Computed values

PBE gives CuGaO₂ (copper(I) gallium oxide) in No. 156 a density of states within about 0.2 eV of the Fermi energy of 0.410 states/eV per atom, a mean magnitude of the group velocity on the Fermi surface of 1.450 10⁵ m/s, a DOS spin polarization near E_F of -26.36 % and a largest local magnetic moment (spin contribution) of 0.142 Bohr magnetons.

optB88-vdW gives MoTaSe₂Te₂ in No. 187 (uniaxial strain ε = -1.2% along [11̄00]) a density of states within about 0.2 eV of the Fermi energy of 0.578 states/eV per atom, a total energy per atom referenced to zero strain of 1.371 meV/atom and a σ (uniaxial, tension positive) of -1.478 GPa.

LDA gives Mn2Ni4InGa in R-3m a density of states within about 0.2 eV of the Fermi energy of 0.671 states/eV per atom, a DOS spin polarization near E_F of -25.90 % and a largest local magnetic moment (spin contribution) of 3.162 Bohr magnetons.

GFN1-xTB (tight binding) gives Ge₅Si₂C in No. 156 (uniaxial strain ε = +1.5% along [112̄0]) a density of states within about 0.2 eV of the Fermi energy of 0.104 states/eV per atom, a total energy per atom referenced to zero strain of 0.567 meV/atom and a σ (uniaxial, tension positive) of 0.719 GPa.

PBEsol predicts that Pt₄GeSi₃ in No. 6 (uniaxial strain ε = -2.4% along [100]) has a density of states within about 0.2 eV of the Fermi energy of 0.233 states/eV per atom, a total energy per atom referenced to zero strain of 5.264 meV/atom and a σ (uniaxial, tension positive) of -4.645 GPa.

PBE predicts that CuInHf2O6 in P4/mmm (remark: doubtful) has a density of states within about 0.2 eV of the Fermi energy of 0.216 states/eV per atom.

r2SCAN gives TiTaAlC in P-3m1 a density of states within about 0.2 eV of the Fermi energy of 0.257 states/eV per atom.

r2SCAN gives Si₇C in No. 215 (ε_biax = -3% in the (001) plane) a density of states within about 0.2 eV of the Fermi energy of 0.048 states/eV per atom, a total energy per atom referenced to zero strain of 21.75 meV/atom and an average in-plane stress (σ_xx + σ_yy)/2 (tensile > 0) of -7.059 GPa.

PW91 predicts that antiperovskite Mn3GaC in Pm-3m has a density of states within about 0.2 eV of the Fermi energy of 0.706 states/eV per atom, a DOS spin polarization near E_F of -39.65 % and a largest local magnetic moment (spin contribution) of 1.269 Bohr magnetons. Experimentally, Mn3GaC (Pm-3m) has an ordered moment of 1.8 μB (cubic, for Mn, 4.2 K).

r2SCAN+rVV10 gives SnSbF in No. 187 (at 2 GPa) a density of states within about 0.2 eV of the Fermi energy of 0.421 states/eV per atom and a mean magnitude of the group velocity on the Fermi surface of 7.743 10⁵ m/s.

PBEsol gives Au₂GeCO in No. 38 a density of states within about 0.2 eV of the Fermi energy of 0.274 states/eV per atom.

SCAN gives W3MoRu2 in Amm2 (at 16 GPa) a density of states within about 0.2 eV of the Fermi energy of 0.721 states/eV per atom.

LDA predicts that Ti₅CN₄ in No. 71 (uniaxial strain ε = -1.6% along [001]) has a density of states within about 0.2 eV of the Fermi energy of 0.377 states/eV per atom.

PBEsol gives delta-titanium mononitride (applied [110]–[001] shear of +5.4%) a density of states within about 0.2 eV of the Fermi energy of 0.420 states/eV per atom and a mean magnitude of the group velocity on the Fermi surface of 7.002 10⁵ m/s.

LAK predicts that δ-hafnium mononitride has a density of states within about 0.2 eV of the Fermi energy of 0.298 states/eV per atom.

MS2 gives WMnB8 in P2/m a density of states within about 0.2 eV of the Fermi energy of 0.098 states/eV per atom, a DOS spin polarization near E_F of 7.46 % and a largest local magnetic moment (spin contribution) of 0.631 Bohr magnetons.